Computed values

Calculations on Sc2SiBSe (P-6m2) with DFT-r2SCAN yield a formation energy from the elements of -1.13 eV per atom.
As measured, SrC2 (I4/mmm) has a formation enthalpy of -0.26 eV/atom (298 K). Calculations on SrC2 (Cmce) with HSE06+D3 yield a formation energy from the elements of -0.04 eV per atom.
With DFT-r2SCAN, we obtain for Al₂BeS₄ (Fd3̄m) a formation energy from the elements of -1.23 eV per atom.
Calculations on F₂La₂N₄ (C2/m) with r²SCANh yield a formation energy from the elements of -1.93 eV per atom.
With r²SCAN+rVV10, we obtain for Ba₂HgO₆Ta (R3̄) a formation energy from the elements of -2.52 eV per atom.
When O2V (P21/c) is measured, the formation enthalpy is -172 kcal/mol (298 K). Calculations on O₂V (P2₁/c) with DFT-r2SCAN yield a formation energy from the elements of -2.61 eV per atom.
Calculations on cubic O₃PbZr (Pm3̄m) with r²SCANh yield a formation energy from the elements of -2.66 eV per atom.
Calculations on Cu₂GeZn (Fm3̄m) with DFT-r2SCAN yield a formation energy from the elements of 0.13 eV per atom.
Calculations on N₂ScZr (R3̄m) with DFT-PBEsol yield a formation energy from the elements of -2.02 eV per atom.
With r²SCAN+U, we obtain for CaFe₃O₁₂Ti₄ (Im3̄) a formation energy from the elements of -2.78 eV per atom.
Calculations on B₄Mo (R3̄m) with r²SCAN+rVV10 yield a formation energy from the elements of -0.23 eV per atom.
Experiment gives DyAs (Fm-3m) a formation enthalpy of -78.1 kcal/mol (NaCl structure). Calculations on DyAs (Fm-3m) with r²SCAN+rVV10 yield a formation energy from the elements of -1.84 eV per atom.
With r²SCAN+rVV10, we obtain for GeS₄Tl₂ (P2₁/c) a formation energy from the elements of -0.39 eV per atom.
With DFT-r2SCAN, we obtain for Cu3Pd2PtO6 (Pmna) a formation energy from the elements of -0.70 eV per atom.
With DFT-r2SCAN, we obtain for InNi₂PaPr (Cmmm) a formation energy from the elements of -0.44 eV per atom.
Calculations on Hf3Ti2GeO12 (I41/a) with DFT-r2SCAN yield a formation energy from the elements of -3.33 eV per atom.
With r²SCAN+rVV10, we obtain for DyOSi₃ (P3̄m1) a formation energy from the elements of -1.46 eV per atom.
With DFT-r2SCAN, we obtain for Ni3PdSi4 (Pm) a formation energy from the elements of -0.46 eV per atom.
With DFT-r2SCAN, we obtain for Ga₄Si (I4/m) a formation energy from the elements of 0.28 eV per atom.
Calculations on Be₅F₁₂LiNO (P1) with r²SCAN+rVV10 yield a formation energy from the elements of -3.02 eV per atom.
With DFT-r2SCAN, we obtain for Sr2AlSn3 (R3m) a formation energy from the elements of -0.54 eV per atom.
Calculations on Be₃GeNi₂ (P3̄m1) with DFT-r2SCAN yield a formation energy from the elements of -0.18 eV per atom.
With DFT-r2SCAN, we obtain for MgN₃Ti₂ (P3̄m1) a formation energy from the elements of -1.70 eV per atom.
Calculations on AgCdInS₃ (Cm) with r²SCAN+rVV10 yield a formation energy from the elements of -0.61 eV per atom.